Within DFT-PBEsol, ordered PtGe0.5Si0.5 (Pmn2_1) is found to have a phonon-limited resistivity at 300 K of 25.9 μΩ cm.
Ta3Mo5 (Im-3m) (on the lattice of V3Mo5) was studied in DFT-PBEsol, where its phonon-limited resistivity at 300 K equals 3.1 μΩ cm.
NbMo3CN (Imm2) was studied in DFT-PBEsol, where its phonon-limited resistivity at 300 K equals 30.9 μΩ cm.
ZrTiAl6 (P4/mmm) was studied in DFT-r2SCAN, where its phonon-limited resistivity at 300 K equals 11.3 μΩ cm.